DFT results

According to r2SCAN+rVV10, the reaction Bi(CH3)3(g) → Bi(CH3)2* + CH3* (dissociative adsorption) at the two atoms of one dimer (bare As and bare As) on bare (001) face of GaAs with the β-type centered (4×4) reconstruction (the dimer is the middle one of its block, 1.28 nm² cell) has a d(Bi-As) of the new bond, product of 2.76 Å and a d(C-As) of the new bond, product of 1.97 Å.